compound	system	functional	remark	D_0 [eV]
gas-phase dissociation Co(tmeda) → Co + tmeda	tmeda: tetramethylethylenediamine	ωB97M-V//ωB97X-D3(BJ)	not checked against measurements; a ground state's spin is unsure	1.08
gas-phase dissociation RhCp(C2H4)2 → Rh(C2H4)2 + Cp	-	B2GP-PLYP-D3(BJ)//ωB97X-D3(BJ)	not checked against measurements	3.82
gas-phase dissociation BCl2(NMe2) → BCl(NMe2) + Cl	-	ωB97M-V//ωB97X-D3(BJ)	not checked against measurements	5.25
WCl + F channel of gas-phase WFCl dissociation	-	PBE0-D3(BJ)//ωB97X-D3(BJ)	not checked against measurements; includes a large, rough spin-orbit shift; a ground state's spin is unsure	5.64
gas-phase dissociation W(NtBu)2(NMe2) → W(NtBu)2 + NMe2	-	r2SCAN-D4//ωB97X-D3(BJ)	not checked against measurements	3.87
gas-phase dissociation SnMe2(OH)2 → SnMe(OH)2 + CH3	-	CCSD(T)//ωB97X-D3(BJ)	not checked against measurements	2.95
SnCl2 + H channel of gas-phase SnHCl2 dissociation	-	r2SCAN-D4//ωB97X-D3(BJ)	not checked against measurements	1.13
MoOCl3 + Cl channel of gas-phase MoOCl4 dissociation	-	r2SCAN-D4//ωB97X-D3(BJ)	not checked against measurements	2.33
gas-phase dissociation CH2(SiMe3)2 → (CH3)3SiCH2Si(CH2)(CH3)2 + H	parent molecule: bis(trimethylsilyl)methane	B2GP-PLYP-D3(BJ)//ωB97X-D3(BJ)	not checked against measurements	4.21
gas-phase dissociation HNsBu2 → CH3CH2CH(CH3)NHC(CH3)CH2CH3 + H	parent molecule: di-sec-butylamine	r2SCAN-D4//ωB97X-D3(BJ)	not checked against measurements	3.56
the gas-phase dissociation MoCpCl → MoCp + Cl	-	B2GP-PLYP-D3(BJ)//ωB97X-D3(BJ)	not checked against measurements	5.49
removal of CO from gaseous Co(SiH3)(CO) to leave Co(SiH3)	-	B2GP-PLYP-D3(BJ)//ωB97X-D3(BJ)	not checked against measurements	1.40